| Formula | Symmetry | Case | Functional | Remark | dρ_0/dc (c → 0) [μΩ cm per at.%] |
|---|---|---|---|---|---|
| cubic NiSi2 | Fm-3m, #225 | aluminum at the silicon position | RPBE + defect scattering theory | not checked against measurements; the real crystal may never be dilute in its defects | 1.65 |